Computed values

According to PBE, CoZn$_2$Te$_3$ [No. 44] has a ρ of 5.615 g/cc, an average nearest-neighbor distance ⟨d$_{NN}$⟩ of 2.600 Å, a unit-cell parameter a of 4.318 Å, a unit cell dimension b of 12.91 Å, a c of 6.073 Å and a mean distance d$_{avg}$ of the 4 nearest atoms from the Co site of 2.567 Å.